r2SCAN predicts that a (11-20)-oriented slab of GaTi2N (about 9 Å thick (on the ordered crystal's own axes), with Hf for the outermost Ti) (remark: doubtful) has a work function of 3.36 eV.
r2SCAN+SOC gives the GaInAs2 (11-20) surface [R-3m] (5.8 Å film) a work function of 4.40 eV.
r2SCAN gives the NiPt3Ta (0 0 1) surface [C2/c] (6.7 Å film) a work function of 5.12 eV.
optPBE-vdW gives the (001) surface of HfTiGe [I4/mmm] (7.4 Å film) a work function of 3.60 eV.
r2SCAN+SOC predicts that the PdTa (1 1 0) surface [P4/nmm] (9.3 Å film) has a work function of 4.58 eV.
HISS gives the Al2Cu4Y (1 0 1) surface [I4/mmm] (7.9 Å film) (remark: doubtful) a work function of 4.85 eV.
r2SCAN gives the W3TaSi8 (0 0 1) surface [C2/m] (7.9 Å film) a work function of 4.40 eV.
LDA predicts that the RhNaS2 (11-20) surface [P-3m1] (3.6 Å film) (remark: doubtful) has a work function of 5.13 eV.
HSE12s gives the AlNiPdRh (1 1 0) surface [F-43m] (8.4 Å film) (remark: doubtful) a work function of 4.56 eV.
PBEsol gives the (100) surface of Ir4Ni [I4/m] (6.0 Å film) a work function of 5.01 eV.
HSE06 predicts that a (110)-oriented slab of Mg3CaSr2 (about 9 Å thick (on the ordered crystal's own axes), with Na for the outermost Ca) has a work function of 2.77 eV.
HSE06 predicts that the WNb2CN2 (11-20) surface [P-6m2] (8.8 Å film) has a work function of 4.28 eV.